Computed values

Crystal & Case & Theory & Remark & Result \\
\hline
dissociation of adsorbed CH3CHO into adsorbed CH3CO and H on Ru(10-15) & - & rev-vdW-DF2 & not checked against measurements & reaction energy at infinite separation of the adsorbed species -0.31 eV \\
bare molybdenum(110) & reaction MoO2Cl2 → MoOCl* + O* + Cl* (in which further bonds part too), 1.12 nm² periodic slab model & optB88-vdW//r2SCAN+rVV10 & not checked against measurements; other bonds change too & ΔE_rxn (separated reactants → adsorbed products) -5.51 eV \\